First-principles data

A (001) slab of YZn₂Ge₂ (No. 63) (d_slab = 7.9 Å) was studied in r2SCAN, where its mean density of states in a window of roughly ±0.2 eV centred on E_F equals 0.379 states/eV per atom.
Substitutional chlorine on the sulfur site in HfZrCS (No. 186) (site fraction 1/8) was studied in LDA, where its mean density of states in a window of roughly ±0.4 eV centred on E_F equals 0.260 states/eV per atom.